| Compound | Space group | Functional | Result |
|---|---|---|---|
| Ge$_{3}$Si | Pmmn | PBEsol | calculated maximum bandgap in the neighbourhood of the Fermi energy 0.233 eV; calculated electronic gap between occupied and empty levels 0.233 eV |
| PdPtGe | I-4m2 | PBEsol | near-Fermi-level density of states (DOS, window half-width ≈ 0.4 eV) 0.299 states/eV per atom |